Calculated properties

GeSiC (P3m1), under an applied pressure of 3 GPa
functional: GGA-PBEsol
softest optical mode frequency at q = 0 (negative if unstable): 73.95 cm⁻¹

Cr3Si-type RhNb3, +1.5% biaxial strain parallel to (001)
functional: LDA
density of states within about 0.2 eV of the Fermi energy: 0.810 states/eV per atom
strain energy: 10.72 meV per atom
average of the two in-plane principal stresses (tension taken as positive): 6.724 GPa